{"formula": "Ga2AlNAs2", "sg": "P3m1", "xc": "DFT (LDA)", "volume [Å^3/atom]": 18.0}
{"formula": "Ti₂ZrHf₂N₅", "sg": "I4/mmm, no. 139", "case": "biaxial ε∥ = -0.75%, (001) plane", "xc": "DFT (LDA)", "average DOS within approximately ±0.2 eV of the Fermi level [states/eV per atom]": 0.376}